Calculated properties

formula; symmetry; case; functional; calculated band gap Eg [eV]
LaIrZn(100) surface; No. 62; 10.6 Å thick; optB88-vdW; 0.00
LaPdSi(110) surface; No. 109; 12.0 Å thick; HSE06; 0.00